Relaxed structures from a DFT study of interstitial Mn in GaAlAs2 (P-4m2)

They can include metastable forms and reference structures, such as a clean host or a free molecule. Learned potentials proposed many of the starting structures, and made any amorphous part.

A periodic cell (Al12As24Ga12Mn, charge -1, net moment 2 μB), relaxed in DD-RSH-CAM with forces of up to 0.13 eV/Å left:
49
Lattice="-4.0142 -8.0284 -5.6691 4.0142 -8.0284 5.6691 -8.0284 4.0142 5.6691" pbc="T T T"
Ga -4.036 -8.005 -5.631
Al -2.02 -10.051 -2.839
Al -6.041 -6 -2.821
Al -2.029 -6.03 -2.821
As -2.02 -12.033 -1.412
As -6.029 -7.995 -1.416
As -2.022 -8.042 -1.428
As -6.05 -3.997 -1.433
As -2.057 -4.027 -1.415
Ga -4.012 -12.015 0.023
Ga -0.013 -12.038 0.026
Ga -4.021 -8.007 0.019
Ga -8.052 -4.042 -0.002
Ga -4.048 -3.986 0.015
Ga -0.055 -3.912 0.012
Ga -0.052 -8.05 0.061
As -0.029 -14.031 1.445
As -4.025 -10.009 1.436
As -8.054 -6.024 1.416
As -4.03 -5.991 1.43
As -8.103 -2.038 1.387
As -0.018 -10.043 1.454
As -0.028 -6.006 1.478
As -4.045 -2.004 1.455
As -0.036 -1.967 1.463
Al -6.093 -1.954 2.74
Al -6.044 -6.01 2.809
Al -5.965 -9.988 2.912
Al -2.023 -10.007 2.85
Al 1.985 -10.049 2.86
Al -2.052 -5.987 2.871
Al -2.043 -1.97 2.864
Al 2.013 -6.074 2.982
As -6.213 0.123 4.02
As -6.05 -3.983 4.219
As -6.05 -12.006 4.264
As 1.956 -8.087 4.31
As -6.039 -7.965 4.262
As -2.022 -8.004 4.253
As -2.012 -3.979 4.25
Ga -4.023 -8.033 5.7
Ga -0.043 -8.031 5.728
Ga -3.985 -4.053 5.714
Mn -5.925 -1.773 5.688
Ga -4.032 -0.02 5.668
As -4.071 -6.036 7.094
As -0.015 -5.991 7.097
As -3.993 -2.141 7.281
Al -2.04 -5.875 8.432

A periodic cell (Al12As24Ga12Mn, charge -3, net moment 2 μB), relaxed in DD-RSH-CAM with forces of up to 0.13 eV/Å left:
49
Lattice="-4.0142 -8.0284 -5.6691 4.0142 -8.0284 5.6691 -8.0284 4.0142 5.6691" pbc="T T T"
As -4.129 -5.936 -3.855
Al -6.186 -6.029 -2.659
Al -2.062 -5.995 -2.621
As -2.021 -12.013 -1.476
As -6.056 -8.08 -1.381
As -1.969 -8.052 -1.365
As -6.06 -3.951 -1.401
As -1.919 -3.915 -1.396
Ga -3.979 -3.983 -0.078
Ga -0.063 -15.997 0.038
Ga -4.003 -8.041 0.021
Ga 0.03 -8.063 0.076
Ga -8.023 -4.052 0.062
As -3.96 -5.971 1.327
As -4.027 -10.058 1.406
As 0.022 -10.131 1.371
As -8 -6.045 1.447
As 0.027 -6.019 1.435
As -4.056 -2.012 1.402
As 0.002 -1.963 1.439
As -8.114 -1.963 1.463
Al -6.004 -10.059 2.84
Al -1.989 -10.057 2.769
Al -10.015 -5.973 2.827
Al -1.992 -6.026 2.801
Al -5.912 -5.902 2.771
Al -6.041 -1.991 2.847
Al -2.028 -2.003 2.812
Al 2.016 -6.034 2.876
As -5.932 -12.175 4.141
As -5.932 -7.915 4.091
As -1.991 -8.05 4.165
As 2 -8.08 4.193
As -6.029 -3.978 4.232
As -2.008 -4.012 4.204
As -6.006 0.002 4.232
Ga -8.015 -8.137 5.58
Ga 0.014 -8.055 5.617
Ga -3.968 -7.995 5.631
Ga 0.01 -4.021 5.65
Mn -6.297 -10.115 5.711
Ga -4 -3.986 5.658
Ga -7.967 0.037 5.732
Ga -4.021 -0.039 5.721
As -3.992 -6.006 7.038
As 0.018 -6.049 7.022
As -4.021 -2.03 7.133
Al -1.961 -6.111 8.429
Al -5.991 -6.033 8.434

A periodic cell (Al12As24Ga12Mn, charge +5), relaxed in DD-RSH-CAM with forces of up to 0.16 eV/Å left:
49
Lattice="-4.0142 -8.0284 -5.6691 4.0142 -8.0284 5.6691 -8.0284 4.0142 5.6691" pbc="T T T"
Mn -4.035 -8.024 -2.772
Al -6.098 -5.923 -2.835
As -2.028 -8.047 -1.473
As -2.035 -12.1 -1.389
As -6.088 -8.025 -1.426
As -6.042 -3.98 -1.383
As -2.046 -3.973 -1.376
Ga -8.051 -3.999 -0.009
Ga -4.049 -4.018 0.012
Ga -3.996 -8.056 0.09
As -8.014 -6.016 1.422
As -4.048 -6.022 1.447
As -8.016 -2.006 1.438
As -4.043 -2.009 1.439
As -0.016 -2.026 1.444
As -0.008 -14.018 1.46
As -4.042 -10.071 1.464
As -0.043 -10.043 1.473
As -0.043 -6.014 1.462
Al -6.053 -10.044 2.827
Al 1.999 -10.026 2.833
Al -9.97 -6.144 2.825
Al -6.039 -6.065 2.839
Al -2.049 -6.052 2.835
Al -2.077 -2.098 2.831
Al -6.029 -2.003 2.83
Al -9.965 -1.905 2.841
Al -2.044 -10.023 2.851
As -6.018 -4.031 4.217
As -6.032 0.014 4.228
As -6.021 -12.038 4.256
As -6.012 -8.055 4.273
As -2.019 -8.027 4.279
As 1.971 -8.024 4.261
As -2.024 -4.057 4.273
Ga -8.028 -7.938 5.604
Ga -8.03 -0.093 5.601
Ga -4.012 -8.024 5.668
Ga -0.013 -8.032 5.662
Ga -4.029 -4.039 5.653
Ga -0.027 -4.032 5.663
Ga -4.123 -0.014 5.719
Ga -7.848 -4.018 5.78
As -4.042 -6.023 7.121
As -0.038 -6.03 7.115
As -4.028 -2.036 7.104
Al -2.037 -5.999 8.489
Al -6.028 -2.034 8.485
Ga -4.026 -4.012 11.256

A periodic cell (Al12As24Ga12Mn, charge -2, net moment 5 μB), relaxed in DD-RSH-CAM:
49
Lattice="-4.0142 -8.0284 -5.6691 4.0142 -8.0284 5.6691 -8.0284 4.0142 5.6691" pbc="T T T"
Al -5.958 -6.1 -2.899
Al -2.058 -10.206 -2.686
Al -2.006 -5.833 -2.718
As -5.815 -4.026 -1.635
As -1.983 -8.013 -1.514
As -6.005 -8.025 -1.41
As -2.042 -12.179 -1.314
As -1.996 -3.89 -1.295
Ga -7.727 -3.997 -0.108
Ga -8.02 -8.025 0.025
Ga -3.94 -8.036 -0.012
Ga -4.022 -3.987 0.069
Ga 0.055 -3.978 0.094
Mn -10 -4.039 1.276
As 0.067 -14.089 1.396
As -4.013 -10.034 1.396
As 0.007 -10.025 1.357
As -4.054 -6.022 1.419
As -0.026 -6.022 1.421
As -8.097 -1.979 1.446
As -8.122 -6.051 1.469
As -4.047 -1.999 1.474
As -0.008 -2.008 1.508
Al 1.977 -10.056 2.804
Al -5.994 -10.018 2.815
Al -1.978 -9.988 2.758
Al -6.066 -6.001 2.818
Al -2.034 -6.028 2.829
Al -6.07 -1.985 2.848
Al -2.013 -2.015 2.89
As 1.881 -8.046 4.148
As -5.928 -12.002 4.187
As -6.036 -8.013 4.211
As -2.029 -8.037 4.234
As -6.021 -4.003 4.215
As -2.037 -4.038 4.253
As -6.028 0.017 4.256
Ga -7.999 -8.066 5.693
Ga -4.041 -8.028 5.676
Ga -0.024 -8.045 5.699
Ga -0.066 -4.051 5.741
Ga -8.017 -3.993 5.653
Ga -4.036 -4.03 5.696
As -0.009 -6.057 7.126
As -4.026 -6.029 7.109
As -4.016 -2.018 7.097
Al -2.01 -6.007 8.522
Al -6.032 -2.014 8.481
Ga -4.12 -4.058 11.173

A periodic cell (Al12As24Ga12Mn, charge +4, net moment 1 μB), relaxed in DD-RSH-CAM with forces of up to 0.10 eV/Å left:
49
Lattice="-4.0142 -8.0284 -5.6691 4.0142 -8.0284 5.6691 -8.0284 4.0142 5.6691" pbc="T T T"
Mn -4.057 -8.036 -2.849
Al -6.111 -5.963 -2.822
As -2.033 -12.07 -1.404
As -6.086 -8.041 -1.37
As -1.984 -8.037 -1.39
As -6.035 -3.998 -1.391
As -2.048 -3.996 -1.406
Ga -8.049 -4.012 0.006
Ga -4.041 -4.036 0.017
Ga -4.03 -8.037 0.114
As -0.014 -13.983 1.406
As -8.01 -6.018 1.429
As -0.004 -2.082 1.396
As -8.019 -2.007 1.428
As -4.043 -2.011 1.415
As -4.023 -10.063 1.466
As -0.021 -10.041 1.473
As -4.017 -6.013 1.463
As -0.011 -6.026 1.458
Al -6.04 -10.026 2.847
Al 2.007 -10.035 2.833
Al -9.99 -6.089 2.833
Al -6.025 -6.038 2.849
Al 2.006 -6.027 2.836
Al -2.091 -2.085 2.834
Al -9.991 -1.953 2.832
Al -6.03 -2.029 2.832
Al -2.032 -10.025 2.865
Al -2.02 -6.033 2.854
As -6.013 -12.041 4.246
As 1.966 -8.031 4.245
As -6.027 -4.028 4.239
As -6.026 -0.003 4.221
As -6.004 -8.037 4.263
As -2.021 -8.027 4.267
As -2.014 -4.04 4.27
Ga -8.034 -7.912 5.595
Ga -8.044 -0.124 5.583
Ga -4.015 -8.017 5.688
Ga -0.03 -8.029 5.674
Ga -7.945 -4.022 5.739
Ga -4.036 -4.027 5.663
Ga -0.026 -4.008 5.683
Ga -4.138 -0.023 5.752
As -4.028 -6.014 7.106
As -0.034 -6.021 7.097
As -4.014 -2.043 7.113
Al -2.038 -6.014 8.498
Ga -4.037 -4.02 11.239

A periodic cell (Al12As24Ga12Mn, charge +5, net moment 4 μB), relaxed in DD-RSH-CAM:
49
Lattice="-4.0142 -8.0284 -5.6691 4.0142 -8.0284 5.6691 -8.0284 4.0142 5.6691" pbc="T T T"
Mn -4.044 -8.034 -2.838
Al -6.11 -5.95 -2.822
As -2.034 -12.074 -1.403
As -6.103 -8.037 -1.356
As -1.953 -8.035 -1.367
As -6.036 -3.989 -1.38
As -2.048 -3.993 -1.397
Ga -8.051 -4.006 0
Ga -4.042 -4.021 0.011
Ga -4.03 -8.038 0.097
As -0.019 -13.969 1.403
As -8.012 -6.014 1.435
As -0.009 -2.092 1.393
As -8.023 -2.003 1.436
As -4.044 -2.007 1.432
As -4.024 -10.064 1.469
As -0.017 -10.043 1.474
As -4.018 -6.011 1.46
As -0.01 -6.031 1.465
Al -6.042 -10.036 2.834
Al 2.003 -10.034 2.83
Al -9.993 -6.093 2.83
Al -6.024 -6.04 2.836
Al -2.022 -6.039 2.84
Al -2.088 -2.091 2.836
Al -6.035 -2.022 2.83
Al -9.997 -1.943 2.832
Al -2.029 -10.025 2.85
As -6.02 -4.03 4.241
As -6.033 -0.001 4.231
As -6.014 -12.039 4.255
As -6.006 -8.039 4.26
As -2.02 -8.028 4.274
As 1.966 -8.032 4.252
As -2.01 -4.05 4.278
Ga -8.034 -7.913 5.586
Ga -4.032 -4.035 5.649
Ga -8.048 -0.126 5.584
Ga -4.019 -8.02 5.671
Ga -0.026 -8.028 5.665
Ga -7.931 -4.025 5.738
Ga -0.02 -4.017 5.672
Ga -4.146 -0.022 5.746
As -4.03 -6.02 7.114
As -0.036 -6.023 7.109
As -4.018 -2.047 7.115
Al -2.039 -6.009 8.496
Al -6.023 -2.021 8.497
Ga -4.038 -4.014 11.239

A periodic cell (Al12As24Ga12Mn, charge +4, net moment 5 μB), relaxed in DD-RSH-CAM with forces of up to 0.15 eV/Å left:
49
Lattice="-4.0142 -8.0284 -5.6691 4.0142 -8.0284 5.6691 -8.0284 4.0142 5.6691" pbc="T T T"
Al -6.112 -6.053 -2.793
Al -2 -6.04 -2.746
As -2.024 -12.059 -1.44
As -6.018 -8.068 -1.421
As -2 -8.069 -1.403
As -5.994 -4.026 -1.435
As -1.996 -4.013 -1.402
Ga -0.068 -11.976 -0.017
Ga -4.014 -8.051 -0.031
Ga -7.96 -4.111 -0.027
Ga -4.002 -4.038 -0.017
Ga -0.067 -0.103 -0.021
As -3.99 -10.056 1.41
As -8.045 -6.073 1.426
As -3.996 -6.046 1.417
As 0.003 -6.04 1.442
As 0 -2.054 1.448
As -4.003 -2.032 1.419
As -0.059 -14.069 1.489
As 0 -10.026 1.452
As -7.968 -2.029 1.477
Al -6.021 -10.055 2.71
Al -6.014 -5.946 2.741
Al -2.011 -10.049 2.816
Al -10.037 -6.037 2.817
Al -2.001 -6.032 2.811
Al -2.011 -2.035 2.812
Al -5.931 -2.03 2.878
As -6.022 -12.134 4.177
As -6.027 -7.977 4.179
As -1.985 -8.043 4.227
As 1.988 -8.047 4.228
As -2.013 -4.033 4.24
As -6.029 -4.037 4.261
As -6.027 -0.021 4.256
Mn -6.033 -10.058 5.649
Ga 0.003 -8.056 5.645
Ga -3.946 -7.974 5.64
Ga -4.005 -4.027 5.63
Ga -0.009 -4.024 5.626
Ga -4.008 -0.034 5.63
Ga -8.026 -4.021 5.66
Ga -8.022 -0.033 5.658
As -4.035 -6.015 7.098
As 0.001 -6.036 7.065
As -4.039 -2.029 7.079
Al -2.005 -6.138 8.412
Al -6.023 -6.044 8.493
Al -6.019 -2.024 8.481

A periodic cell (Al12As24Ga12Mn, charge -1, net moment 4 μB), relaxed in DD-RSH-CAM with forces of up to 0.12 eV/Å left:
49
Lattice="-4.0142 -8.0284 -5.6691 4.0142 -8.0284 5.6691 -8.0284 4.0142 5.6691" pbc="T T T"
Ga -4.053 -8.002 -5.621
Al -2.039 -10.03 -2.839
Al -6.058 -6.03 -2.814
Al -2.027 -6.032 -2.79
As -1.98 -12.048 -1.465
As -6.107 -8 -1.357
As -2.07 -8.044 -1.394
As -6.011 -4.002 -1.444
As -1.924 -4.039 -1.382
Ga -8.043 -4.007 -0.061
Ga 0.008 -12.065 0.029
Ga -3.97 -12.007 -0.029
Ga -4.082 -8.011 0.035
Ga -3.962 -4.024 -0.024
Ga -0.106 -8.097 0.071
Ga -8.132 -7.891 0.074
As -4.033 -10.022 1.43
As -4.038 -6.002 1.438
As -8.126 -2.058 1.386
As -4.033 -2.048 1.411
As -0.024 -14.051 1.466
As -0.004 -10.08 1.458
As -8.052 -5.891 1.463
As -0.064 -1.91 1.498
As -0.07 -6.163 1.55
Al -6.085 -1.963 2.679
Al -2.02 -10.007 2.841
Al -6.037 -5.983 2.839
Al 1.997 -10.077 2.882
Al -5.997 -9.979 2.881
Al -2.074 -6.022 2.895
Al -2.076 -1.941 2.875
Al 1.966 -6.132 2.979
As -5.984 0.114 3.848
As -6.069 -12.007 4.243
As -2.01 -3.979 4.235
As 1.949 -8.111 4.342
As -6.025 -7.974 4.251
As -2.052 -8.027 4.28
As -6.089 -3.927 4.252
Ga -4.032 -8.052 5.727
Ga -0.074 -8.029 5.746
Ga -4.011 -4.067 5.665
Ga -7.879 0.138 5.719
Mn -5.998 -1.629 5.763
As -4.087 -6.029 7.07
As 0.001 -5.96 7.06
As -4.019 -2.191 7.234
Al -2.04 -5.864 8.37

A periodic cell (Al12As24Ga12Mn, charge +2, net moment 5 μB), relaxed in HSE06:
49
Lattice="-4.0142 -8.0284 -5.6691 4.0142 -8.0284 5.6691 -8.0284 4.0142 5.6691" pbc="T T T"
Al -6.017 -6.04 -2.737
As -2.009 -12.021 -1.479
As -6.018 -8.064 -1.413
As -2.018 -8.056 -1.419
As -6.015 -4.016 -1.409
As -2.015 -4.024 -1.415
Ga -4.018 -8.034 0.006
Ga -8.017 -4.041 0.01
Ga -4.015 -4.047 0.011
As 0.046 -14.071 1.448
As -4.014 -10.033 1.427
As -0.013 -10.03 1.417
As -8.008 -6.051 1.405
As -4.01 -6.043 1.421
As -0.023 -6.047 1.385
As -0.013 -2.056 1.418
As -8.024 -2.03 1.406
As -4.012 -2.047 1.427
Al -6.027 -10.05 2.822
Al -2.012 -10.067 2.832
Al -10.022 -5.964 2.761
Al -6.012 -6.031 2.825
Al -2.006 -6.041 2.818
Al -6.026 -2.036 2.824
Al -2.012 -2.015 2.832
Al -9.954 -2.024 2.888
As -5.989 -12.052 4.228
As 2.006 -8.091 4.193
As -5.995 -8.047 4.217
As -2.031 -8.049 4.213
As -6.022 -4.034 4.227
As -2.028 -4.035 4.212
As -6.014 -0.04 4.235
Ga -8.017 -4.031 5.638
Ga -4.024 -4.025 5.641
Ga -8.018 -0.029 5.645
Ga -4.013 -8.059 5.665
Ga -0.079 -8.123 5.66
Ga -7.952 -7.98 5.652
Mn 1.995 -6.037 5.652
Ga -0.079 -3.958 5.659
Ga -4.018 -0.018 5.658
Ga -7.956 3.923 5.657
As -4.004 -6.034 7.052
As -0.044 -6.04 7.125
As -3.992 -2.029 7.059
Al -6.011 -6.117 8.43
Al -6.022 -2.028 8.378
Al -2.086 -6.052 8.555

A periodic cell (Al12As24Ga12Mn, net moment 3 μB), relaxed in DD-RSH-CAM with forces of up to 0.12 eV/Å left:
49
Lattice="-4.0142 -8.0284 -5.6691 4.0142 -8.0284 5.6691 -8.0284 4.0142 5.6691" pbc="T T T"
Al -6.057 -5.951 -2.901
Al -2.015 -10.029 -2.839
Al -2.017 -6.007 -2.842
As -6.016 -7.99 -1.554
As -1.995 -8.018 -1.454
As -2.012 -12.027 -1.426
As -6.055 -4.008 -1.437
As -2.018 -4.015 -1.434
Ga -0.01 -16.039 0.007
Ga -0.012 -12.035 0.026
Ga -3.987 -7.958 -0.039
Ga -8.043 -3.978 0.023
Ga -4.027 -4 -0.015
Ga -8.046 -7.959 0.079
As -0.014 -14.042 1.424
As -4.039 -10.01 1.427
As -0.027 -10.025 1.426
As -4.07 -5.997 1.401
As -0.048 -6.015 1.396
As -4.063 -2.018 1.412
As 0.034 -2.002 1.384
As -8.027 -5.963 1.456
As -8.024 -1.994 1.451
Al -1.991 -2.007 2.691
Al 1.974 -10.032 2.848
Al -2.056 -6.082 2.77
Al -6.064 -10.013 2.918
Al -1.998 -10.024 2.866
Al -6.028 -6.008 2.861
Al 1.855 -6.025 2.909
Al -6.019 -2.005 2.869
As -1.994 -4.043 4.113
As -2.043 -8.022 4.24
As -6.032 -12.034 4.252
As -6.038 -8.001 4.268
As 1.976 -8.034 4.263
As -5.996 -4.008 4.275
As -5.997 0.009 4.256
Mn -2.16 -2.013 5.646
Ga -4.028 -8.034 5.7
Ga -0.03 -8.048 5.683
Ga 0.013 -4.063 5.66
Ga -8.024 -4.016 5.671
Ga -8.025 0.007 5.654
Ga -4.027 -4.062 5.77
As -4.034 -6.059 7.142
As -0.055 -6.038 7.08
As -4.157 -1.984 7.216
Al -2.02 -6.009 8.528

A periodic cell (Al12As24Ga12Mn, charge +2, net moment 5 μB), relaxed in DD-RSH-CAM:
49
Lattice="-4.0142 -8.0284 -5.6691 4.0142 -8.0284 5.6691 -8.0284 4.0142 5.6691" pbc="T T T"
Al -6.024 -6.041 -2.726
As -2.009 -12.016 -1.492
As -6.012 -8.07 -1.413
As -2.02 -8.055 -1.422
As -6.021 -4.011 -1.415
As -2.006 -4.029 -1.426
Ga -4.015 -8.042 0.013
Ga -8.015 -4.046 0.017
Ga -4.012 -4.036 0.001
As -4.013 -10.041 1.443
As -0.014 -10.024 1.414
As -8.008 -6.054 1.423
As -0.03 -6.052 1.398
As -4.011 -6.032 1.41
As -4.012 -2.057 1.448
As -0.006 -2.054 1.415
As -8.022 -2.022 1.403
As 0.05 -14.073 1.469
Al -6.034 -10.053 2.82
Al -2.005 -10.062 2.833
Al -10.026 -5.961 2.764
Al -6.003 -6.031 2.823
Al -2.016 -6.043 2.816
Al -6.032 -2.034 2.827
Al -2.001 -2.015 2.83
Al -9.947 -2.029 2.888
As -5.981 -12.053 4.223
As 2.004 -8.093 4.177
As -6 -8.048 4.206
As -2.024 -8.047 4.212
As -6.019 -4.035 4.221
As -2.04 -4.036 4.201
As -6.022 -0.036 4.231
Ga -8.017 -4.026 5.636
Ga -4.027 -4.035 5.645
Ga -4.014 -8.052 5.658
Ga -0.078 -8.138 5.668
Ga -7.948 -7.977 5.653
Mn 2 -6.038 5.654
Ga -0.09 -3.95 5.654
Ga -8.019 -0.036 5.651
Ga -4.019 -0.009 5.655
Ga -7.949 3.925 5.654
As -3.991 -2.025 7.05
As -4.008 -6.042 7.068
As -0.052 -6.036 7.128
Al -6.02 -6.119 8.431
Al -6.018 -2.026 8.366
Al -2.084 -6.051 8.555
